First-principles data

Calculations on Pb3GeO4 (Cm) with rev-vdW-DF2 yield a volumetric mass density of 8.748 g/cm³, a mean distance to the closest neighbouring atom of 2.125 Å, a cell length a of 5.062 Å, a cell parameter along the b axis of 4.921 Å, a c of 11.56 Å and a lattice angle β of the conventional cell of 91.23 degrees.

With DFT-PBEsol, we obtain for rhombohedral Ti2CN (R-3m) a volumetric mass density of 5.273 g/cm³, a mean distance to the closest neighbouring atom of 2.122 Å, a cell length a of 3.001 Å, a c of 14.74 Å and an avg. NN distance at the Ti site (6 neighbors) of 2.124 Å.

Calculations on tetragonal Pb2RuTiO6 (I4/m) with DFT-PBEsol yield a volumetric mass density of 9.070 g/cm³, a mean distance to the closest neighbouring atom of 2.100 Å, a cell length a of 5.535 Å, a c of 7.879 Å and an avg. NN distance at the Ti site (6 neighbors) of 1.963 Å.

Calculations on orthorhombic SbB3N4 (Pmm2) with PBE+D3(BJ) yield a volumetric mass density of 3.331 g/cm³, a mean distance to the closest neighbouring atom of 1.481 Å, a cell length a of 2.638 Å, a cell parameter along the b axis of 6.464 Å, a c of 6.147 Å and an avg. NN distance at the Sb site (3 neighbors) of 2.234 Å.

With DFT-PBEsol, we obtain for hexagonal CdO (P63mc) a volumetric mass density of 6.532 g/cm³, a mean distance to the closest neighbouring atom of 2.196 Å, a cell length a of 3.596 Å, a c of 23.32 Å and an avg. NN distance at the O site (4 neighbors) of 2.197 Å. As measured, CdO (rock salt, Fm-3m) has a density of 8.2386 g/cm³ (300 K, X-ray density).

Calculations on Cu with DFT-PBE yield a volumetric mass density of 8.791 g/cm³, a mean distance to the closest neighbouring atom of 2.570 Å, a cell length a of 3.635 Å and an avg. NN distance at the Cu site (12 neighbors) of 2.570 Å. When it is measured, the density is 8960 kg/m³, or 8.96 g/cm³ (at STP) and a = 3.615 Å (fcc, precise measurement).

With rVV10, we obtain for TlSbSeTe (Pmm2) a volumetric mass density of 7.125 g/cm³, a mean distance to the closest neighbouring atom of 3.089 Å, a cell length a of 4.427 Å, a cell parameter along the b axis of 6.227 Å, a c of 13.51 Å and an avg. NN distance at the Se site (6 neighbors) of 3.095 Å.

With DFT (LDA), we obtain for orthorhombic La2LuNbO7 (Ama2) a volumetric mass density of 7.396 g/cm³, a mean distance to the closest neighbouring atom of 2.084 Å, a cell length a of 7.597 Å, a cell parameter along the b axis of 7.338 Å, a c of 10.60 Å and an avg. NN distance at the Lu site (7 neighbors) of 2.289 Å.

Calculations on orthorhombic AlGa (Pnma) with DFT-r2SCAN yield a volumetric mass density of 4.513 g/cm³, a mean distance to the closest neighbouring atom of 2.619 Å, a cell length a of 5.566 Å, a cell parameter along the b axis of 3.866 Å, a c of 6.613 Å and an avg. NN distance at the Al site (10 neighbors) of 2.825 Å.

Calculations on cubic NbNiSi (F-43m) with DFT (LDA) yield a volumetric mass density of 6.872 g/cm³, a mean distance to the closest neighbouring atom of 2.416 Å, a cell length a of 5.579 Å and an avg. NN distance at the Nb site (4 neighbors) of 2.416 Å.

Calculations on Ti (Fm-3m) with DFT-PBEsol yield a volumetric mass density of 4.763 g/cm³, a mean distance to the closest neighbouring atom of 2.868 Å, a cell length a of 4.057 Å and a smallest separation between any titanium atom and another atom of 2.868 Å. Experiment gives Ti (fcc, Fm-3m) a = 4.02 Å (film, nanostructure, nanocrystalline, initial growth stage, ion-beam sputtered). Experiment gives Ti (α, hexagonal, P63/mmc) a density of 4.5 g/cm³.

Calculations on cubic MgCdIn4O8 (F-43m) (-3% uniaxial strain along [110]) with DFT-PBEsol yield a volumetric mass density of 6.475 g/cm³, a mean distance to the closest neighbouring atom of 2.122 Å, a shortest O–neighbor distance in the first coordination shell of 2.047 Å, a longest O bond length in the first coordination shell of 2.220 Å and an average strain perpendicular to the loading direction of 0.985 %.

With DFT-PBE, we obtain for cubic Zr (Fm-3m) a volumetric mass density of 6.519 g/cm³, a mean distance to the closest neighbouring atom of 3.203 Å, a cell length a of 4.530 Å and a smallest separation between any zirconium atom and another atom of 3.203 Å. In experiments on Zr (hexagonal, P63/mmc), the density is 6.506 g/cm³ (293 K).

Calculations on orthorhombic BaCaZr2O6 (Amm2) with DFT-r2SCAN yield a volumetric mass density of 5.220 g/cm³, a mean distance to the closest neighbouring atom of 2.157 Å, a cell length a of 8.293 Å, a cell parameter along the b axis of 5.860 Å, a c of 5.968 Å and an avg. NN distance at the Zr site (6 neighbors) of 2.092 Å.

Calculations on BaFe2HfO6 (P4/mmm) with DFT-PBEsol yield a volumetric mass density of 8.280 g/cm³, a mean distance to the closest neighbouring atom of 2.011 Å, a cell length a of 3.743 Å and a c of 7.493 Å.

With DFT-PBEsol, we obtain for NaI (Fm-3m) (+0.8% biaxial strain in the (110) plane) a volumetric mass density of 3.775 g/cm³, a mean distance to the closest neighbouring atom of 3.199 Å, a shortest Na–neighbor distance in the first coordination shell of 3.199 Å, a longest Na bond length in the first coordination shell of 3.222 Å and an ε_⊥ (normal to the (110) plane) of -0.626 %. In the lab, NaI (Fm-3m) shows a density of 3.67 g/cm³ (undoped).

With DFT-r2SCAN, we obtain for ZrHf3Si4 (Pm) a volumetric mass density of 8.985 g/cm³, a mean distance to the closest neighbouring atom of 2.581 Å, a cell length a of 5.244 Å, a cell parameter along the b axis of 3.777 Å, a c of 6.896 Å and a lattice angle β of the conventional cell of 90.12 degrees.

With DFT-PBEsol, we obtain for trigonal LiNbO2 (P3m1) a volumetric mass density of 5.579 g/cm³, a mean distance to the closest neighbouring atom of 2.058 Å, a cell length a of 2.886 Å and a c of 21.76 Å.

Calculations on CuScO2 (R3m) with DFT-PBE yield a volumetric mass density of 4.478 g/cm³, a mean distance to the closest neighbouring atom of 1.996 Å, a cell length a of 3.477 Å, a c of 14.93 Å and an avg. NN distance at the Sc site (4 neighbors) of 2.039 Å.

With DFT-PBEsol, we obtain for cubic BaTiO3 (Pm-3m) (-1.6% biaxial strain in the (001) plane) a volumetric mass density of 6.309 g/cm³, a mean distance to the closest neighbouring atom of 2.127 Å, a shortest Ba–neighbor distance in the first coordination shell of 2.764 Å, a longest Ba bond length in the first coordination shell of 2.803 Å and an ε_⊥ (normal to the (001) plane) of 1.156 %. In experiments on unstrained BaTiO3 (cubic, Pm-3m), the density is 6.02 g/cm³.

Calculations on orthorhombic ZrTiGe2 (Pmn21) with DFT-PBE yield a volumetric mass density of 6.699 g/cm³, a mean distance to the closest neighbouring atom of 2.655 Å, a cell length a of 3.857 Å, a cell parameter along the b axis of 6.897 Å, a c of 5.299 Å and an avg. NN distance at the Ge site (9 neighbors) of 2.744 Å.

With DFT-r2SCAN, we obtain for orthorhombic BaBi2 (Cmcm) a volumetric mass density of 8.142 g/cm³, a mean distance to the closest neighbouring atom of 3.375 Å, a cell length a of 5.096 Å, a cell parameter along the b axis of 19.23 Å, a c of 4.623 Å and an avg. NN distance at the Ba site (12 neighbors) of 3.859 Å.

Calculations on tetragonal Pb3ZrSn2O9 (P4mm) with rev-vdW-DF2 yield a volumetric mass density of 8.522 g/cm³, a mean distance to the closest neighbouring atom of 2.155 Å, a cell length a of 4.131 Å, a c of 12.49 Å and a mean first-shell distance ⟨R⟩ for the Sn site of 2.007 Å.

With DFT-r2SCAN, we obtain for orthorhombic ZrNbO4 (Pmmn) a volumetric mass density of 6.279 g/cm³, a mean distance to the closest neighbouring atom of 2.051 Å, a cell length a of 3.569 Å, a cell parameter along the b axis of 3.575 Å, a c of 10.28 Å and an avg. NN distance at the Nb site (4 neighbors) of 2.037 Å.